{"compound": "(0001) face of beta-Si3N4 bearing 6.0 fluorine atoms and 6.0 NH groups per square nanometer", "system": "etch step (*N)SiF3 + HF(g) + NH3(g) → *NH + NH3(g) + SiF4(g) (HF breaking the last Si-N back bond, with NH3 as the proton's relay; once the site has reacted with 2 HF), cell area 1.50 nm²", "method": "r²SCAN+rVV10", "remark": "not checked against measurements", "simultaneous adsorption energy of both reactant molecules (below zero when bound) [eV]": -1.36, "overall reaction energy (isolated reactants to isolated products) [eV]": -0.77, "adsorbed product complex energy with respect to the isolated reactants [eV]": -1.58, "energy required to desorb both gaseous products [eV]": 0.81}
{"compound": "Si0.5Ge0.5(100), with OH on each dimer's Si and H on its Ge, on alternate sides of the row", "system": "etch step (*GeH)(*Si)2Si(OH) + HF(g) + HF(g) → (*GeH)(*Si)2SiF + HF(g) + H2O(g) (HF replacing OH, with a second HF as the proton's relay), at the Si that starts bonded to O at 1.66, Si at 2.35, Si at 2.36 and Ge at 2.47 Å, whose 1.66 Å bond breaks, 1.22 nm² cell", "method": "HSE06-D3(BJ)//r²SCAN+rVV10 with a CCSD(T) cluster correction", "remark": "not checked against measurements; one random arrangement of the alloy", "simultaneous adsorption energy of both reactant molecules (below zero when bound) [eV]": -1.26, "overall reaction energy (isolated reactants to isolated products) [eV]": -0.38, "adsorbed product complex energy with respect to the isolated reactants [eV]": -1.10, "energy required to desorb both gaseous products [eV]": 0.72}
{"compound": "AlN(10-10) surface with one OH on every surface Al atom and one H on every surface N atom", "system": "etch step *Al + *OH + HF(g) + HF(g) → *Al-F + HF(g) + H2O(g) (HF turning OH into H2O, with a second HF as the proton's relay), cell area 0.93 nm²", "method": "rev-vdW-DF2//r²SCAN+rVV10", "remark": "not checked against measurements; the surface is metastable, as it has a lower form", "simultaneous adsorption energy of both reactant molecules (below zero when bound) [eV]": -1.47, "overall reaction energy (isolated reactants to isolated products) [eV]": -0.40, "reaction energy ΔE at the most favourable site found (isolated reactants to isolated products) [eV]": -0.40, "adsorbed product complex energy with respect to the isolated reactants [eV]": -1.30, "energy required to desorb both gaseous products [eV]": 0.90}
{"compound": "Si(100) 2×1 with both atoms of every dimer bearing one H", "system": "etch step (*Si)2(*SiH)SiH + H2O(g) + H2O(g) → (*Si)2SiH(OH) + *SiH2 + H2O(g) (H2O breaking the Si-Si dimer bond, with a second H2O as the proton's relay), 1.18 nm² supercell", "method": "ωB97M-V//r²SCAN+rVV10 with a CCSD(T) cluster correction", "remark": "not checked against measurements", "joint adsorption energy of both molecules prior to reaction, with negative values for bound states [eV]": -0.65}
{"compound": "adsorbate-free α-quartz SiO2(0001) terminated by siloxane bridges", "system": "etch step (*O)3SiF + HF(g) + NH3(g) → (*O)2SiF2 + *OH + NH3(g) (HF breaking the Si-O back bond, with NH3 as the proton's relay; once the site has reacted with 1 HF), cell area 1.44 nm²", "method": "RPBE//r²SCAN+rVV10", "remark": "not checked against measurements", "simultaneous adsorption energy of both reactant molecules (below zero when bound) [eV]": -0.45, "overall reaction energy (isolated reactants to isolated products) [eV]": 0.01, "reaction energy ΔE at the most favourable site found (isolated reactants to isolated products) [eV]": -0.07, "adsorbed product complex energy with respect to the isolated reactants [eV]": -0.12, "desorption energy E_des of the volatile product [eV]": 0.13}
{"compound": "GaAs(100) 2×2 reconstruction with one H per surface As dimer", "system": "etch step *Ga + *AsH + HF(g) + H2O(g) → *Ga-F + *AsH-H + H2O(g) (HF splitting its H-F bond over Ga and AsH, with H2O as the proton's relay), 1.28 nm² supercell", "method": "r²SCAN+rVV10", "remark": "not checked against measurements", "joint adsorption energy of both molecules prior to reaction, with negative values for bound states [eV]": -0.95, "overall reaction energy, separated reactants to separated products [eV]": -0.25, "final-state energy before desorption, relative to the separated reactants [eV]": -0.45, "ΔE_des of the gaseous product [eV]": 0.20}
{"compound": "Ge(111) with a monolayer of H (one on each outermost Ge atom)", "system": "etch step (*Ge)2Ge(OH)2 + H2O(g) + NH3(g) → (*Ge)Ge(OH)3 + *GeH + NH3(g) (H2O breaking the Ge-Ge back bond, with NH3 as the proton's relay; once the site has reacted with 1 H2O), cell area 1.25 nm²", "method": "HSE06-D3(BJ)//r²SCAN+rVV10", "remark": "not checked against measurements", "simultaneous adsorption energy of both reactant molecules (below zero when bound) [eV]": -0.96, "overall reaction energy (isolated reactants to isolated products) [eV]": 0.31, "adsorbed product complex energy with respect to the isolated reactants [eV]": 0.10, "desorption energy E_des of the volatile product [eV]": 0.21}
{"compound": "GaN(0001), with three F for every four top Ga atoms", "system": "etch step *GaF + *N + HF(g) + H2O(g) → *GaF-F + *N-H + H2O(g), where F is shared with Ga (HF splitting its H-F bond over GaF and N, with H2O as the proton's relay), at a site where one N atom starts bonded to Ga at 1.95, Ga at 1.97, Ga at 1.98, Ga at 1.99 Å, 1.05 nm² cell", "method": "HSE06-D3(BJ)//r²SCAN+rVV10", "remark": "not checked against measurements; other bonds change too; the polar slab has an unscreened field", "joint adsorption energy of both molecules prior to reaction, with negative values for bound states [eV]": -3.15}
{"compound": "amorphous Si2N2O surface with 1.7 NH2/nm², 3.4 OH/nm² and 3.4 NH/nm²", "system": "etch step (*N)(*O)2Si(NH2) + HF(g) + H2O(g) → (*O)2SiF(NH2) + *NH + H2O(g) (HF breaking the Si-N back bond, with H2O as the proton's relay), Si site with initial bond lengths Si-O 1.63, 1.64 Å and Si-N 1.71, 1.72 Å, breaking the 1.72 Å bond, 1.18 nm² cell", "method": "rev-vdW-DF2//r²SCAN+rVV10", "remark": "not checked against measurements; one patch of a glass that a learned potential made; one site of one small amorphous model; the surface is metastable, as it has a lower form", "simultaneous adsorption energy of both reactant molecules (below zero when bound) [eV]": -1.64}
{"compound": "amorphous Al2O3 with an areal fluorine density of 7.2 atoms/nm²", "system": "etch step *AlF2 + *O + HF(g) + HF(g) → *AlF2-F + *O-H + HF(g) (HF splitting its H-F bond over AlF2 and O, with a second HF as the proton's relay), site with one Al initially bonded to two F (1.65, 1.72 Å) and two O (1.79, 1.82 Å), cell area 1.11 nm²", "method": "HSE06-D3(BJ)//r²SCAN+rVV10", "remark": "not checked against measurements; one patch of a glass that a learned potential made; one site of one small amorphous model; the surface is metastable, as it has a lower form", "simultaneous adsorption energy of both reactant molecules (below zero when bound) [eV]": -1.79, "overall reaction energy (isolated reactants to isolated products) [eV]": -0.36, "adsorbed product complex energy with respect to the isolated reactants [eV]": -1.11}
{"compound": "rutile TiO2(110) slab chlorinated to 2.6 terminal Cl and 2.6 bridging Cl per square nanometer", "system": "etch step *TiCl2 + *O + HF(g) + HF(g) → *TiCl2-F + *O-H + HF(g), where F is shared with Ti (HF splitting its H-F bond over TiCl2 and O, with a second HF as the proton's relay), Ti–O = 1.83/1.84/1.96/2.01 Å and Ti–Cl = 2.47/2.50 Å for one Ti of the site before the step, 1.15 nm² supercell", "method": "r²SCAN+rVV10", "remark": "not checked against measurements; includes the strain of a crowded layer; sensitive to the slab's thickness", "joint adsorption energy of both molecules prior to reaction, with negative values for bound states [eV]": -1.98}